First-principles data

According to PBEsol, a neutral Zn vacancy in ZnSnN2 in R3m (28-atom cell, from the pure elements) has an energy of formation of 4.51 eV.